DFT results

α-cristobalite SiO2(101) with 4.9 single silanols per nm², band of the O-H stretch of weakly hydrogen-bonded OH bonded to In and Si (one mode per cell) at the reacting site before the step In-O-H* + HfCl4 → In-O-HfCl3* + HCl (earlier: InMe3 binds at O-H and loses Me as CH4, then H2O replaces the grafted group's Me with OH, releasing CH4 (twice)), 1.6 nm² cell / r2SCAN+rVV10 / ⟨d⟩ of the stretching bonds 0.976 Å / axial component of the bond's Cartesian interatomic force constant 44.1 eV/Å² / hydrogen-bonding distance r(H···O) 2.28 Å